Simulation summary

compound	symmetry	theory	result	lab value
BaPdS2	I41/amd	HSE06	calculated minimum direct energy gap 2.20 eV	-
ordered WSe0.5S1.5	P6_3/mmc	HSE06	calculated minimum direct energy gap 2.06 eV; calculated E_gap with SO coupling 1.63 eV	-
thallium chromium oxide Tl2Cr3O12	P2_1/c	r²SCAN+U	calculated minimum direct energy gap 2.25 eV	-
AlBa3O3NHF	P2_12_12_1	HSE06	calculated minimum direct energy gap 4.94 eV	-
Mg2VO3	I4/mmm	HSE06	calculated minimum direct energy gap 3.71 eV	-
Si3P4	I-42m	LAK	calculated minimum direct energy gap 1.28 eV	-
aluminum iridium tantalum oxide AlIrTa2O8	P-42_1m	HSE06	calculated minimum direct energy gap 3.05 eV; density ρ 9.15 g/cm^3; energy relative to competing phases 35 meV per atom	-
hafnium nickel antimonide Hf3Ni3Sb4	I-43d	HSE06	calculated minimum direct energy gap 0.99 eV; calculated E_gap with SO coupling 0.71 eV	-
indium protactinium oxide InPaO4	P2/c	r²SCANh	calculated minimum direct energy gap 4.56 eV; density ρ 8.91 g/cm^3	-
Ca2Ge7O16	P-4b2	HSE06	calculated minimum direct energy gap 5.09 eV; calculated E_gap with SO coupling 5.06 eV	optical gap 5.5 eV (powder, diffuse reflectance)
magnesium indium iodide MgInI3	Pnma	HSE06	calculated minimum direct energy gap 3.24 eV; calculated E_gap with SO coupling 2.52 eV	-
Cs3Ga7Ge6As4	F-43m	HSE06	calculated minimum direct energy gap 0.16 eV	-
ruthenium aluminum silicide Ru3Al2Si3	P-4n2	HSE06	calculated minimum direct energy gap 0.86 eV; calculated E_gap with SO coupling 0.85 eV	-
magnesium monoxide	Pm-3m	r²SCAN0	calculated minimum direct energy gap 6.96 eV; density ρ 3.80 g/cm^3; energy relative to competing phases 836 meV per atom	MgO (Fm-3m): density 3.58 g/cm³ (Irtran 5); MgO (magnesia, Fm-3m): band gap 7.8 eV
potassium lithium manganese oxide K2Li3MnO4	I4_1/acd	r²SCANh	calculated minimum direct energy gap 2.63 eV; density ρ 2.72 g/cm^3; energy relative to competing phases 21 meV per atom	-
Gd3Si2O6Cl5	C2/m	HSE06	calculated minimum direct energy gap 6.28 eV	-